DFT results

[r2SCAN] monoclinic CrP4V (Cm, no. 8): 11 component of the elastic stiffness tensor in Voigt notation = 380 GPa, 12 component of the elastic stiffness tensor in Voigt notation = 50.9 GPa, 13 component of the elastic stiffness tensor in Voigt notation = 81.8 GPa, 22 component of the elastic stiffness tensor in Voigt notation = 291 GPa, 23 component of the elastic stiffness tensor in Voigt notation = 92.9 GPa, 33 component of the elastic stiffness tensor in Voigt notation = 331 GPa
[r2SCAN] orthorhombic NiP5Ti2 (Pnma, no. 62): 11 component of the elastic stiffness tensor in Voigt notation = 246 GPa, 12 component of the elastic stiffness tensor in Voigt notation = 90.0 GPa, 13 component of the elastic stiffness tensor in Voigt notation = 72.0 GPa, 22 component of the elastic stiffness tensor in Voigt notation = 296 GPa, 23 component of the elastic stiffness tensor in Voigt notation = 80.1 GPa, 33 component of the elastic stiffness tensor in Voigt notation = 274 GPa